Cd2Sn2AsP3 (C2) was studied in DD-r2SCANH, where its calculated bandgap equals 0.96 eV.
monoclinic MoZnO4 (No. 14) was studied in MS0, where its calculated bandgap equals 4.52 eV. Experiment gives MoZnO4 (wolframite, P2/c) a band gap of 3.22 eV.
Within HISS, tetragonal Sn2InAg (No. 123) (sheared by +2.25% between the [100] and [001] axes) is found to have a calculated bandgap of 0.00 eV.
InAl3Sb2As2 (Cm) (+1.6% biaxial strain in the (010) plane) was studied in r2SCANh, where its calculated bandgap equals 0.59 eV.
tetragonal ZnAs2 (No. 98) was studied in PBEsol+D3, where its calculated bandgap equals 0.22 eV. As measured, ZnAs2 (P21/c) has a band gap of 0.9 eV (298 K).
Within LAK, hexagonal Hf2GeN (No. 194) (under biaxial strain of -1.2% in the (0001) plane) is found to have a calculated bandgap of 0.00 eV.
rhombohedral GaAg2Ca (No. 166) was studied in r2SCAN+SOC, where its calculated bandgap equals 0.00 eV.
Within LDA, cubic AlSr2AsO6 (No. 225) is found to have a calculated bandgap of 1.14 eV.
rhombohedral CrB2 (No. 166) was studied in LDA, where its calculated bandgap equals 0.00 eV. Measurements on CrB2 (P6/mmm) find a band gap of 0 eV (a metal, no gap).
trigonal V2Ag2MgBaO8 (No. 147) (+1.5% axial strain in the [1-100] direction) was studied in AM05, where its calculated bandgap equals 2.67 eV.
Within LDA, cubic NiMn2Cr (No. 225) (under biaxial strain of +2.4% in the (001) plane) (remark: doubtful) is found to have a calculated bandgap of 0.00 eV.
ferroelectric LiNbO3 (R3c) (+1% biaxial strain in the (0001) plane, other dimensions held) was studied in r2SCAN+rVV10, where its calculated bandgap equals 3.98 eV. Measurements on unstrained LiNbO3 (trigonal, R3c) find a band gap of 4.2 eV (single crystal).
Within HSE06, rhombohedral Cd3Mg2S3Se2 (No. 160) (under biaxial strain of -3% in the (0001) plane) is found to have a calculated bandgap of 1.76 eV.
Within HSE06, orthorhombic Al5GaP6 (No. 25) (cell parameters taken from GaAl5As6) is found to have a calculated bandgap of 2.46 eV.
rhombohedral Al4InAs2P3 (No. 160) was studied in HSE06, where its calculated bandgap equals 1.94 eV.
monoclinic SiBr2Cl (No. 12) (at 1.5 GPa) was studied in GW (G0W0@HSE06), where its calculated bandgap equals 6.94 eV.
Within r²SCAN, rhombohedral SrLi2Rb2P2 (No. 166) is found to have a calculated bandgap of 0.00 eV.
Sn2SiGe2 (Imm2) was studied in LDA, where its calculated bandgap equals 0.00 eV.
Within vdW-DF3-opt1, Pb7S2SeTe4 (R3m) is found to have a calculated bandgap of 0.46 eV.
SnSi3 (R3m) (+1.6% biaxial strain in the (0001) plane) was studied in MN15-L, where its calculated bandgap equals 0.58 eV.
Within HSE03, tetragonal Cu2SiO4 (No. 122) (+1.6% equibiaxial strain in (001), other strain components zero) (remark: doubtful) is found to have a calculated bandgap of 2.25 eV.
Within DSH, monoclinic BiYNa2Te4 (No. 10) (under biaxial strain of +1% in the (100) plane) is found to have a calculated bandgap of 1.97 eV.
Within GGA-PBEsol, cubic Sn3AlRu4 (No. 229) is found to have a calculated bandgap of 0.00 eV.
Within r2SCAN+D3(BJ), tetragonal YNbO4 (I41/a) (+0.75% uniaxial strain along [001]) is found to have a calculated bandgap of 4.37 eV. Measurements on unstrained YNbO4 (C2/c) find an optical gap of 4.3 eV (luminescence excitation spectrum).